We ran r2SCAN+U on PbMnO3 (Pm-3m) and found that its magnetisation is 0.61 T and its spin polarisation at Fermi level is 89 %.
When Ni9PdAl2 (P4/mmm) is calculated with r2SCAN, the magnetisation is 0.37 T and the spin polarisation at Fermi level is -50 %.